Simulation summary

Task: estimate the GFN1-xTB (tight binding) result for NbW3SSe7 (P3m1).
Answer: D(E) averaged from about 0.4 eV below to about 0.4 eV above EF 0.296 states/eV per atom